{"compound": "MgCd2ZnTe4", "space_group": "I-4, no. 82", "method": "DFT-r2SCAN", "wavenumber of the lowest-lying optical phonon at the Brillouin zone centre (negative if imaginary) [cm⁻¹]": 42.72, "lattice thermal conductivity (κ_xx + κ_yy + κ_zz)/3 at room temperature [W/(m·K)]": 5.198, "κ_L perpendicular to c at room temperature [W/(m·K)]": 5.278, "κ_L along the c axis at room temperature [W/(m·K)]": 5.038, "Tr(κ_L)/3 at room temperature with zero isotopic mass variance [W/(m·K)]": 5.288}
{"compound": "CaMgAuAl", "space_group": "Cmc21, no. 36", "method": "PET-OMat-S (machine-learned potential)", "formation enthalpy [eV per atom]": -0.55}
{"compound": "HfIrCoAl", "space_group": "F-43m", "method": "DFT-r2SCAN", "net magnetic moment μ [μ_B/atom]": 0.25}
{"compound": "Zn4SeTe3", "space_group": "R3m, no. 160", "method": "r2SCAN+rVV10", "calculated minimum direct band gap [eV]": 1.105}
{"compound": "Fe3Zn", "space_group": "R-3m, no. 166", "method": "DFT-HSE06", "calculated energy gap [eV]": 0.00}
{"compound": "RuPdAlGa", "space_group": "Pmmm, no. 47", "system": "lattice parameters set to RuPdZnGa values", "method": "DFT-PBEsol", "bulk resistivity at room temperature [μΩ cm]": 7.2}
{"compound": "In2PAs", "space_group": "P3m1", "method": "DFT-PBEsol", "remark": "without LO-TO splitting", "highest Γ-point phonon frequency [cm⁻¹]": 302}
{"compound": "elpasolite Cs2KCuF6", "system": "-2.4% equibiaxial strain in (111)", "method": "WC", "largest local spin magnetic moment μ_spin [Bohr magnetons]": 1.044, "strain energy [meV/atom]": 4.067, "mean in-plane stress σ_∥ (positive = tensile) [GPa]": -1.555}
{"compound": "V2In3", "space_group": "C2/m, no. 12", "method": "SevenNet-l3i5 (machine-learned potential)", "remark": "doubtful: it relaxed to a cell whose proportions differ from the given one's by over 8%", "formation enthalpy [eV per atom]": 0.16}
{"compound": "ScAgO2", "space_group": "P63/mmc, no. 194", "system": "P = 12 GPa", "method": "PET-OMAD-S (machine-learned potential)", "remark": "without LO-TO splitting", "highest Γ-point phonon frequency [cm⁻¹]": 738}
{"compound": "Al2B4N5Sb", "space_group": "R3, no. 146", "method": "DFT-PBEsol", "average volume per atom [Å³ per atom]": 9.8}
{"compound": "TiSe", "space_group": "P-6m2, no. 187", "system": "lattice parameters set to TiS values", "method": "DFT-r2SCAN", "remark": "without LO-TO splitting", "highest Γ-point phonon frequency [cm⁻¹]": 352}